Simulation summary

- tetragonal Ir2CuZn [P4mm]: DFT-r2SCAN cell parameter a 2.720 Å, unit cell dimension c 7.264 Å, calculated density 15.86 g/cm³, mean NN distance 2.619 Å, avg. distance from Zn to its 12 NNs 2.665 Å
- tetragonal HfZrVNi [P4mm]: DFT-r2SCAN cell parameter a 3.294 Å, unit cell dimension c 6.366 Å, calculated density 9.121 g/cm³, mean NN distance 2.802 Å, avg. distance from V to its 14 NNs 3.022 Å
- orthorhombic SnGeSiN4 [Imma]: DFT-r2SCAN cell parameter a 5.894 Å, b 5.922 Å, unit cell dimension c 8.330 Å, calculated density 6.292 g/cm³, mean NN distance 1.883 Å
- hexagonal Sc2Sn [P63/mmc]: DFT-r2SCAN cell parameter a 5.028 Å, unit cell dimension c 6.180 Å, calculated density 5.121 g/cm³, mean NN distance 2.965 Å